First-principles data

Hf3Ge2(211) surface (space group P4/mbm, no. 127)
functional: r2SCAN
remark: on (211), next to Hf
E_FS(H2O dissociation, adjacent fragments, r²SCAN): -3.78 eV